Computed values

crystal  space group  theory  result
rhombohedral BaSrCuGe  R3m, rhombohedral  r²SCAN+rVV10  calculated band-gap energy 0.00 eV
ZrNi2Ge3  I4/mmm  HSE06  average DOS within approximately ±0.4 eV of the Fermi level 0.276 states/eV per atom